Calculated properties

| compound | system | theory | remark | initial-state ΔBE(Zn 1s) vs. the Zn mean in the defect-free film [eV] | initial-state Zn 1s core-level shift (CLS) from the same atom's binding energy in the pristine structure [eV] |
|---|---|---|---|---|---|
| amorphous InGaZnO4 (cooled at 3 K/ps) | Zn atom (bonded to 4 O; 2.36 Å from the defect) at an O vacancy holding one H (charge +1; as H on metal; the missing O was bonded to 2 Ga and 1 Zn; nearest metals Ga at 1.8 Å, Ga at 2.0 Å, Zn at 2.7 Å, Zn at 2.9 Å and Zn at 3.2 Å) | DFT-r2SCAN | not checked against measurements; a learned potential made the glass; without the cell's charged background, about 0.2 eV higher per unit of positive charge; with the core hole its sign may differ | 0.04 | -0.27 |